DFT results

Au$_4$EuSi$_2$ (space group P4$_2$/mmc)
functional: PBE+U
heat of formation: -0.41 eV atom⁻¹

Ga$_5$ScN$_6$ (space group Cm)
functional: MACE-MPA-0 (machine-learned potential)
heat of formation: -0.69 eV atom⁻¹

AlPO4 (space group I-4)
functional: PBEsol
heat of formation: -2.73 eV atom⁻¹
measured: AlPO4 (phase not stated): formation enthalpy -1733.8 kJ/mol (single crystal, 298 K)

SrHgBi (space group P63/mmc)
functional: PBEsol
remark: doubtful: it includes the strain energy of another functional's geometry
heat of formation: -0.56 eV atom⁻¹

Sc$_2$InBN$_4$ (space group I-4m2)
functional: PBE
heat of formation: -0.45 eV atom⁻¹

CuZnSe2 (space group R3m)
functional: PBEsol
heat of formation: -0.36 eV atom⁻¹

Ga$_2$PBr (space group P3m1)
functional: LDA
heat of formation: -0.27 eV atom⁻¹

In4Sb3As (space group P-43m)
functional: PBE
heat of formation: -0.14 eV atom⁻¹